Computed values

1. TiSiO4 (titanium orthosilicate) in I-4, No. 82, +1% biaxial strain in the (110) plane: DFT-PBE (remark: doubtful) hole eff. mass (directional harmonic avg.) 1.671 m₀